First-principles data

Formula, Symmetry, Method, Volume [Å³/atom]
PdPt3Si4, Amm2, MACE-MPA-0 (machine-learned potential), 14.4